Calculated properties

At the LAK on r2SCAN geometries level, an O atom (bonded to 2 In and 1 Ga; 3.55 Å from the defect) at an O vacancy (charge 0; the missing O was bonded to 2 In, 1 Ga and 1 Zn; nearest metals Ga at 1.5 Å, In at 2.1 Å, In at 2.6 Å, Zn at 2.9 Å and Zn at 3.0 Å) in amorphous 3:2:1 indium-gallium-zinc oxide (remark: such values missed their lab check; a learned potential made the glass) shows a ¹⁷O C_Q of 3.96 MHz.
According to LAK on r2SCAN geometries, an O atom (bonded to 2 Ga and 1 Zn; 1.72 Å from the defect) at an O vacancy holding two H (charge +2; as one H on metal and a hydroxyl; the missing O was bonded to 3 Ga; nearest metals Ga at 1.9 Å, Ga at 2.0 Å, Ga at 2.1 Å, Zn at 3.0 Å and Ga at 3.1 Å) in a-GaZnO (Ga:Zn = 5:1) (remark: such values missed their lab check; a learned potential made the glass) has a ¹⁷O C_Q of 4.08 MHz.
At the LAK on r2SCAN geometries level, an O atom (bonded to 1 In and 2 Ga; 3.39 Å from the defect) (the lower in coupling of 2 such) at interstitial H (charge -1; as a hydroxyl; nearest metals Ga at 2.6 Å, Ga at 2.6 Å, Ga at 2.7 Å, Ga at 2.8 Å and Ga at 3.0 Å) in a-InGaO (In:Ga = 1:5) (remark: such values missed their lab check; a learned potential made the glass; metals trap two of the electrons, and in HSE06 such forms are almost never as stable as charge +1; includes a lasting rearrangement of the glass) shows a ¹⁷O C_Q of 4.05 MHz.